Simulation summary

BeO [P63mc, hexagonal], (10-10) cleavage, WZ phase by r2SCAN (remark: this method missed its lab check; leaves out plastic flow and lattice trapping) => Griffith mode-I fracture toughness (lowest over the crack front's directions) 1.08 MPa m^0.5, Griffith mode-I fracture toughness (highest over the crack front's directions) 1.09 MPa m^0.5